First-principles data

## rhombohedral ordered Mg0.25Cd0.75S0.5Se0.5 (space group R3m, rhombohedral), (11-20) surface, 10.5 Å film
HSE03 results
calculated bandgap: 2.32 eV

## Ir3Rh (space group I4/mmm), (100) surface, 7.6 Å film
BEEF-vdW results
DOS near EF (about ±0.2 eV): 1.609 states/eV per atom

## cubic TiCu5 (space group F-43m, cubic), neutral titanium vacancy (VTi), 24-atom cell, Cu-rich
DFT-LDA results
remark: doubtful: it includes the strain energy of another functional's geometry
ΔEf: 2.55 eV

## tetragonal NbPdZn2 (space group P4/mmm, tetragonal), (110) surface, 4.1 Å film
HSE06 hybrid DFT results
calculated bandgap: 0.00 eV

## tetragonal Ir4CoAl5 (space group P4/mmm, tetragonal), (110) surface, 8.4 Å film
BEEF-vdW results
DOS near EF (about ±0.2 eV): 0.467 states/eV per atom
spin polarisation near the Fermi level: -11.09 %

## cubic K2NaGaH6 (space group Fm-3m, cubic)
SG4 results
V/N: 13.0 Å³/atom

## monoclinic MgSnSi2O7 (space group C2, monoclinic), gallium on the silicon site (GaSi), 1 in 6
r2SCAN meta-GGA results
M_tot per cell: 1 μ_B
largest atomic spin magnetic moment: 0.176 μ_B

## monoclinic CdAl4Sb4Se (space group Cm, monoclinic)
TM results
conduction-band effective mass: 0.15 m_0